DFT results

When a sheet of CoTe (P4/nmm) (4 layers) is calculated with r²SCAN+rVV10, the workfunction is 4.24 eV.